Simulation summary

Ti_i in amorphous Si₂N₂O, charge q = +1, average of all cells / r2SCAN meta-GGA (remark: a learned potential made the glass) / atoms-in-molecules charge of Ti at the migration TS: 1.59 e / net spin moment at the migration saddle point: 1 μB / dNN(Ti) at the migration transition state: 2.04 Å / host strain energy at the saddle point of the hop: 5.04 eV
Mo(CH₂CHCHCH₂)₃(ads) → Mo(CH₂CHCHCH₂)₂(CH₂CHCCH₂)(ads) + H(ads) on Mo(110) at an O precoverage of 11.4 nm⁻², in-plane cell area 1.75 nm² / optB88-vdW//rev-vdW-DF2 (remark: the same calculation in rev-vdW-DF2 missed its lab check on clean surfaces' barriers; the layer has a lower arrangement that the search missed; the barrier may be far too high, as the path may not begin at the reactant's lowest pose; the layer rearranges into a higher form than its reference, and a lower one may exist) / forward barrier Ea,fwd, referenced to the adsorbed reactant: 1.40 eV
amorphous HfAl2O5, one Ne atom, at one cell's bottleneck, in a ring of 2 Al, 2 Hf and 4 O atoms, centred 1.65 Å from the nearest atom of the undisturbed glass, closest contact Ne to Al 2.11 Å, at the transition state / r2SCAN+rVV10 (remark: a learned potential made the glass; bonds of the glass change) / rigid-host harmonic ω_max of the guest: 500 cm^-1 / harmonic wavenumber ν̃ of the 2nd highest guest mode in a rigid glass matrix: 270 cm^-1
gaseous FeOF2, name: difluorooxoiron / binary-encounter-Bethe (BEB) theory on G0W0 levels//ωB97X-D3(BJ) (remark: not checked against measurements) / total electron ionization cross section at 200 eV: 6.63 Å² / total electron ionization cross section at 500 eV: 4.52 Å² / total electron ionization cross section at 1000 eV: 2.93 Å²
amorphous In-Ga-O with In:Ga = 1:5, 13 O atoms (those within 4 Å of the defect) at interstitial H (charge -1; as H on metal; nearest metals Ga at 1.6 Å, Ga at 2.3 Å, Ga at 2.4 Å, Ga at 2.9 Å and In at 3.2 Å) / r2SCAN meta-GGA (remark: not checked against measurements; a learned potential made the glass; usually not the lowest form at this charge; without the cell's charged background, about 0.2 eV higher per unit of positive charge) / mean O 1s ΔBE (initial state, same atoms, defective minus defect-free): 0.00 eV
AlI₃* → AlI₂* + I* on Cl-precovered, Al-terminated Al₃Ti(110) (10.0 Cl/nm²), in-plane cell area 1.4 nm² / optB88-vdW//rev-vdW-DF2 (remark: the same calculation in rev-vdW-DF2 missed its lab check on clean surfaces' barriers; the layer has a lower arrangement that the search missed; the surface itself rearranges; may include a further rebuilding of the surface; it binds differently on the clean surface) / difference in gas-referenced transition-state energy between the covered and clean surfaces (covered − clean): 2.63 eV
Ta₅N₆ in P6₃/mcm, no. 193, Scᵢ / r2SCAN meta-GGA / QTAIM atomic charge q(Sc): 1.80 e / magnetic moment on the Sc atom: 0 μB / relaxation volume: 7.4 Å^3 / shortest Sc-N interatomic distance: 2.18 Å
HBr on bare (112̄0)-oriented 4H-SiC, coverage 0.93 × 10¹⁴ cm⁻², molecular state / r2SCAN+rVV10 (remark: at best metastable, as a reacted form is lower in r2SCAN+rVV10) / E_def(surface): 0.08 eV / adsorbate distortion energy: 0.01 eV / adsorbate-surface interaction energy E_int at the adsorbed geometry: -0.70 eV / dispersion component of the adsorption energy from the nonlocal correlation functional: -0.19 eV / ΔZPE_ads: 0.05 eV / maximum harmonic frequency of the adsorbate: 2435 cm^-1
amorphous In-Zn-O with In:Zn = 1:3, O atom (bonded to 1 In and 3 Zn; 3.37 Å from the defect) at interstitial H (charge -1; as a hydroxyl; nearest metals Zn at 2.4 Å, Zn at 2.4 Å, Zn at 2.7 Å, Zn at 2.8 Å and Zn at 2.9 Å) / LAK on r2SCAN geometries (remark: such values missed their lab check; a learned potential made the glass; it may ionize in a larger cell; metals trap two of the electrons, and in HSE06 such forms are almost never as stable as charge +1; includes a lasting rearrangement of the glass) / nuclear quadrupole coupling constant C_Q of ¹⁷O: -2.86 MHz
MgZn3Se4 in P-43m, interstitial Ti, an ordered alloy / r2SCAN meta-GGA (remark: the spin is unsure; a lower state may be missing) / unpaired-spin count for q = +4: 0.0 / unpaired-spin count for q = +3: 1 / unpaired-spin count for q = +2: 2 / unpaired-spin count for q = +1: 3 / local magnetic moment on the Ti atom in charge state +3, within its PAW sphere: 0.87 μB / local magnetic moment on the Ti atom in charge state +2, within its PAW sphere: 1.56 μB
zircon (ZrSiO₄), Hᵢ, q = 0, S = 1/2, approximately C1 symmetry / HSE06 hybrid DFT (remark: this charge is never the stable one) / summed spin population Σρ(H): 0.02 electrons / summed spin population Σρ(O): 0.21 electrons / summed spin population Σρ(Si): 0.02 electrons / summed spin population Σρ(Zr): 0.75 electrons
gas-phase dissociative electron attachment e⁻ + TeH(NHtBu) → TeH + NHtBu⁻ / PBE0-D3(BJ)//ωB97X-D3(BJ) (remark: not checked against measurements) / thermochemical reaction threshold ΔE(0 K): 1.29 eV